DFT results

Compound  Space group  Functional  Barrier to sliding [meV/Å²]  Barrier to sliding, at the harder gap if there are two [meV/Å²]
SmOI  P4/nmm, No. 129  r2SCAN+rVV10  5.06  5.06